{"compound": "bcc Cr", "system": "isolated Au impurity", "method": "DFT (r2SCAN)", "remark": "it replaces Cr", "ΔH_sol (elemental solute reference) [eV]": 0.84, "solution enthalpy at the solid solubility limit [eV]": 1.13, "volume change of the host lattice [Å³ per solute atom]": 10.2, "magnetic moment of the solute atom [μ_B]": 0.3}
{"compound": "PrAs", "space_group": "Fm-3m", "system": "dilute Si solute", "method": "r²SCAN+rVV10", "remark": "it replaces As; with a chemical potential of -3.55 eV for the replaced atom", "ΔH_sol (elemental solute reference) [eV]": -0.85}
{"compound": "AuCu3-type YTl3", "system": "isolated Zn impurity", "method": "DFT (r2SCAN)", "remark": "it replaces Tl; with a chemical potential of -0.07 eV for the replaced atom", "ΔH_sol (elemental solute reference) [eV]": 0.18}
{"compound": "cubic SiP2", "system": "isolated Ga impurity", "method": "DFT (r2SCAN)", "remark": "it replaces Si; with a chemical potential of -0.43 eV for the replaced atom", "ΔH_sol (elemental solute reference) [eV]": -0.23}
{"compound": "eta-W3Fe3N", "system": "isolated Nb impurity", "method": "DFT (r2SCAN)", "remark": "it replaces W; with a chemical potential of 0.0 eV for the replaced atom", "ΔH_sol (elemental solute reference) [eV]": -0.99}
{"compound": "HoMn4Al8", "space_group": "I4/mmm", "system": "dilute Si solute", "method": "DFT (r2SCAN)", "remark": "it replaces Al; with a chemical potential of -0.23 eV for the replaced atom", "ΔH_sol (elemental solute reference) [eV]": -0.17}
{"compound": "cementite-type Cr3C", "system": "dilute oxygen at the carbon position", "method": "DFT (r2SCAN)", "remark": "with a chemical potential of -0.01 eV for the replaced atom", "ΔH_sol (elemental solute reference) [eV]": -0.61}
{"compound": "B2 RuAl", "space_group": "No. 221", "system": "isolated Co impurity", "method": "DFT (r2SCAN)", "remark": "it replaces Ru; with a chemical potential of -0.44 eV for the replaced atom", "ΔH_sol (elemental solute reference) [eV]": -0.01}
{"compound": "A15 V3Si", "space_group": "Pm-3n", "system": "dilute B solute on Si's site", "method": "DFT (r2SCAN)", "remark": "with a chemical potential of -1.87 eV for the replaced atom", "ΔH_sol (elemental solute reference) [eV]": -0.12}
{"compound": "FeB-type HfSi", "system": "isolated Sb impurity", "method": "DFT (r2SCAN)", "remark": "it replaces Si; with a chemical potential of -0.93 eV for the replaced atom", "ΔH_sol (elemental solute reference) [eV]": 1.12}
{"compound": "ZrMn6Ge6", "space_group": "No. 191", "system": "dilute boron at the germanium position", "method": "DFT (r2SCAN)", "remark": "with a chemical potential of 0.0 eV for the replaced atom", "ΔH_sol (elemental solute reference) [eV]": 1.21}
{"compound": "YMoC2", "space_group": "No. 62", "system": "dilute oxygen at the carbon position", "method": "DFT (r2SCAN)", "remark": "with a chemical potential of 0.0 eV for the replaced atom", "ΔH_sol (elemental solute reference) [eV]": -4.88}
{"compound": "stannite Cu2HgSnTe4", "system": "isolated Ge impurity", "method": "r²SCAN+rVV10", "remark": "it replaces Sn; with a chemical potential of -0.5 eV for the replaced atom", "ΔH_sol (elemental solute reference) [eV]": -0.11}
{"compound": "V2AlC MAX phase", "space_group": "No. 194", "system": "isolated Fe impurity", "method": "DFT (r2SCAN)", "remark": "it replaces Al; with a chemical potential of -0.67 eV for the replaced atom", "ΔH_sol (elemental solute reference) [eV]": 0.43}
{"compound": "TiTaN2", "space_group": "No. 123", "system": "isolated P impurity", "method": "DFT (r2SCAN)", "remark": "it replaces N; with a chemical potential of -2.33 eV for the replaced atom", "ΔH_sol (elemental solute reference) [eV]": 1.26}
{"compound": "V12Al3C8", "space_group": "No. 193", "system": "isolated P impurity", "method": "DFT (r2SCAN)", "remark": "it replaces Al; with a chemical potential of -0.76 eV for the replaced atom", "ΔH_sol (elemental solute reference) [eV]": -0.43}
{"compound": "Nb2PdS6", "space_group": "No. 12", "system": "isolated Ba impurity", "method": "r²SCAN+rVV10", "remark": "it replaces S; with a chemical potential of -0.32 eV for the replaced atom", "ΔH_sol (elemental solute reference) [eV]": -2.68}
{"compound": "MnCu7", "space_group": "No. 225", "system": "isolated Ru impurity", "method": "DFT (r2SCAN)", "remark": "it replaces Cu; with a chemical potential of 0.0 eV for the replaced atom", "ΔH_sol (elemental solute reference) [eV]": 0.33}
{"compound": "Er2Ni2Al", "space_group": "No. 71", "system": "isolated Ru impurity", "method": "DFT (r2SCAN)", "remark": "it replaces Ni; with a chemical potential of -0.87 eV for the replaced atom", "ΔH_sol (elemental solute reference) [eV]": -0.91}
{"compound": "D022 TiAl3", "system": "isolated Fe impurity", "method": "DFT (r2SCAN)", "remark": "it replaces Ti; with a chemical potential of -1.72 eV for the replaced atom", "ΔH_sol (elemental solute reference) [eV]": -0.29}
{"compound": "TmMn12", "space_group": "I-4m2", "system": "dilute Ge solute", "method": "DFT (r2SCAN)", "remark": "it replaces Mn; with a chemical potential of 0.0 eV for the replaced atom", "ΔH_sol (elemental solute reference) [eV]": -0.60}
{"compound": "β-W", "system": "isolated Mn impurity", "method": "DFT (r2SCAN)", "remark": "it replaces W", "ΔH_sol (elemental solute reference) [eV]": 0.48, "volume change of the host lattice [Å³ per solute atom]": -3.9, "magnetic moment of the solute atom [μ_B]": 2.8}
{"compound": "β-NiAl", "system": "isolated Nb impurity", "method": "DFT (r2SCAN)", "remark": "it replaces Al; with a chemical potential of -1.14 eV for the replaced atom", "ΔH_sol (elemental solute reference) [eV]": 0.34}
{"compound": "Ru4Al3B2", "space_group": "P4/mmm", "system": "dilute O solute on B's site", "method": "DFT (r2SCAN)", "remark": "with a chemical potential of -0.75 eV for the replaced atom", "ΔH_sol (elemental solute reference) [eV]": 0.25}
{"compound": "ScRh3Si7", "space_group": "No. 167", "system": "isolated V impurity", "method": "DFT (r2SCAN)", "remark": "it replaces Sc; with a chemical potential of -2.08 eV for the replaced atom", "ΔH_sol (elemental solute reference) [eV]": 0.03}
{"compound": "γ-TiAl", "space_group": "P4/mmm", "system": "dilute Mg solute", "method": "DFT (r2SCAN)", "remark": "it replaces Ti; with a chemical potential of -0.37 eV for the replaced atom", "ΔH_sol (elemental solute reference) [eV]": 0.53}
{"compound": "TaW7", "space_group": "P4/mmm", "system": "dilute Ba solute", "method": "DFT (r2SCAN)", "remark": "it replaces Ta; with a chemical potential of -0.45 eV for the replaced atom", "ΔH_sol (elemental solute reference) [eV]": 7.23}
{"compound": "hexagonal Mn3Ge", "space_group": "P63/mmc", "system": "dilute Si solute", "method": "DFT (r2SCAN)", "remark": "it replaces Ge; with a chemical potential of -0.48 eV for the replaced atom", "ΔH_sol (elemental solute reference) [eV]": -0.78}
{"compound": "IrPdB", "space_group": "No. 43", "system": "isolated Nb impurity", "method": "DFT (r2SCAN)", "remark": "it replaces Pd; with a chemical potential of -0.4 eV for the replaced atom", "ΔH_sol (elemental solute reference) [eV]": -1.47}
{"compound": "Mn2CoSn", "space_group": "No. 44", "system": "isolated Ir impurity", "method": "DFT (r2SCAN)", "remark": "it replaces Sn; with a chemical potential of 0.0 eV for the replaced atom", "ΔH_sol (elemental solute reference) [eV]": -1.23}
{"compound": "Pd", "space_group": "No. 225", "system": "isolated Pt impurity", "method": "DFT (r2SCAN)", "remark": "it replaces Pd", "ΔH_sol (elemental solute reference) [eV]": -0.10, "solution enthalpy at the solid solubility limit [eV]": 0.02, "volume change of the host lattice [Å³ per solute atom]": 0.2, "magnetic moment of the solute atom [μ_B]": 0.5}
{"compound": "Ti3NbN4", "space_group": "No. 221", "system": "isolated Al impurity", "method": "DFT (r2SCAN)", "remark": "it replaces Nb; with a chemical potential of -1.65 eV for the replaced atom", "ΔH_sol (elemental solute reference) [eV]": -1.89}